Calculated properties

| Compound | Functional | Remark | Zero-frequency dielectric constant |
|---|---|---|---|
| amorphous arsenic-antimony-selenium (18 at.% As, 27 at.% Sb and 55 at.% Se) | r²SCAN | a learned potential made the glass | 22.221 |